Computed values

formula	space group	functional	remark	highest zone-center phonon frequency [cm-1]
BiK<sub>2</sub>Rb	P-6m2	PET-MAD-S 1.6 (machine-learned potential)	without LO-TO splitting	119
Ga<sub>2</sub>V<sub>6</sub>C	I4/mmm	SevenNet-l3i5 (machine-learned potential)	doubtful: it relaxed to a cell whose proportions differ from the given one's by over 8%; without LO-TO splitting	802
CuK<sub>4</sub>RbSb<sub>2</sub>	R-3m	PBEsol	without LO-TO splitting	245
Al<sub>2</sub>In<sub>3</sub>AsSb<sub>4</sub>	C2	PBEsol	without LO-TO splitting	324
Al<sub>2</sub>Ni<sub>2</sub>PtCo	P4mm	r2SCAN	without LO-TO splitting	347
WReS4	P-1	rVV10	without LO-TO splitting	425
Sn<sub>2</sub>Pd<sub>4</sub>MgSr	R-3m	MACE-MPA-0 (machine-learned potential)	without LO-TO splitting	284
AlGaSe<sub>3</sub>	C2/m	rev-vdW-DF2	without LO-TO splitting	353
ZrTa2WC4	I-4m2	PBEsol	without LO-TO splitting	674
SnNi<sub>2</sub>Ti<sub>2</sub>	P4<sub>2</sub>/mnm	PBEsol	without LO-TO splitting	281
Fe5Co2	R-3m	MACE-MPA-0 (machine-learned potential)	without LO-TO splitting	264
Au2In2SnBi	R3m	PET-OMat-S (machine-learned potential)	without LO-TO splitting	114
MoW<sub>2</sub>Ta<sub>3</sub>	P4/mmm	MACE-MPA-0 (machine-learned potential)	without LO-TO splitting	215
Sn<sub>4</sub>Cu<sub>2</sub>Pd	R-3m	PBEsol	without LO-TO splitting	197
Ti<sub>3</sub>SiC	Pnma	PBEsol	without LO-TO splitting	667
MnMgSi	P4/nmm	r2SCAN	doubtful; without LO-TO splitting	357
CsAsF4	C2	PET-MAD-S 1.6 (machine-learned potential)	without LO-TO splitting	621
GaZn<sub>2</sub>Sc<sub>3</sub>	P-3m1	PBEsol	without LO-TO splitting	239
PdNi2Ge2	Pm	PET-OMat-S (machine-learned potential)	without LO-TO splitting	260
Y<sub>5</sub>TeSe<sub>5</sub>	C2/m	SevenNet-0 (machine-learned potential)	without LO-TO splitting	222
Fe<sub>3</sub>N<sub>2</sub>	Pnma	PBEsol	without LO-TO splitting	577
VCsSe<sub>3</sub>	C222<sub>1</sub>	PBEsol	without LO-TO splitting	377
CuTiZr	P4/nmm	MACE-MPA-0 (machine-learned potential)	without LO-TO splitting	258
magnesium hafnate	R-3	PBEsol	without LO-TO splitting	660
Zn<sub>2</sub>IrMg<sub>2</sub>	C2/c	PBEsol	without LO-TO splitting	344
Zn<sub>4</sub>CdSe<sub>2</sub>Te<sub>3</sub>	Cm	PET-OMAD-S (machine-learned potential)	without LO-TO splitting	214
ZrWMoN2	Cc	PBEsol	without LO-TO splitting	618
CuCo<sub>2</sub>Ru	I-4m2	MACE-MPA-0 (machine-learned potential)	without LO-TO splitting	237
In<sub>5</sub>Se	Cm	MACE-MPA-0 (machine-learned potential)	without LO-TO splitting	117
CoOsBaO<sub>6</sub>	P312	MACE-MPA-0 (machine-learned potential)	without LO-TO splitting	678
W<sub>5</sub>V<sub>4</sub>	C2/m	PBEsol	without LO-TO splitting	302
Sn<sub>2</sub>CeMg	I-42m	MACE-MPA-0 (machine-learned potential)	without LO-TO splitting	189